Simulation summary

a-La2O3/a-SiO2 interface with a nearby oxygen vacancy, 4.9 Å from interface 1 in a-La2O3, coordinated by 4 La by HSE06 hybrid DFT (remark: one site in one model; the glass itself may hold the carrier; includes a wider rearrangement of the stack; the carrier is trapped on other atoms nearby; not converged with the cell's size; this method missed its lab check; includes rebonding) -> vertical CTL (-1 → -2) referenced to the VBM of a-La2O3 4.91 eV, reorganisation energy released in charge state -2 after vertical charge transition from -1 0.43 eV, vertical CTL (-2 → -1) referenced to the VBM of a-La2O3 3.96 eV, reorganisation energy released in charge state -1 after vertical charge transition from -2 0.51 eV, ΔQ (-1/-2) 4.5 amu^½ Å